First-principles data

## TlCuAsO$_4$ (C2/c, No. 15)
DFT-r2SCAN results
m$_e$*[010]: 2.9 mₑ
m$_e$* (⊥ bc): 19 mₑ

## CoFeS$_2$ (Aem2, No. 39)
r2SCAN+rVV10 results
m$_e$*[010]: 2.7 mₑ
electron effective mass along [001]: 5.7 mₑ
electron effective mass along a: 6.0 mₑ

## LiAlP$_2$Se$_6$ (C2, No. 5)
r2SCAN+rVV10 results
electron m* at 8° relative to the a axis: 0.58 mₑ
m$_e$*[010]: 0.81 mₑ
electron effective mass along a direction 8° from the reciprocal axis c*: 4.8 mₑ

## TlSrSeI (R3m, No. 160)
r2SCAN+rVV10 results
effective mass of conduction electrons within the a–b plane: 1.4 mₑ
electron effective mass along [001]: 3.1 mₑ

## Sr3TeS2 (Immm)
r2SCAN+rVV10 results
m$_e$*[010]: 0.33 mₑ
electron effective mass along a: 0.46 mₑ
electron effective mass along [001]: 0.50 mₑ

## Cs$_2$KLaF$_6$ (P2$_1$/c, No. 14)
DFT-r2SCAN results
electron effective mass perpendicular to the ab plane: 0.50 mₑ
m$_e$*[010]: 0.50 mₑ
electron effective mass along a: 0.52 mₑ

## FrLiCdSe$_2$ (I$\bar{4}$m2, No. 119)
r2SCAN+rVV10 results
effective mass of conduction electrons within the a–b plane: 0.19 mₑ
electron effective mass along [001]: 0.21 mₑ

## FrBa2Ni2F9 (R3m)
r2SCAN+U results
effective mass of conduction electrons within the a–b plane: 8.4 mₑ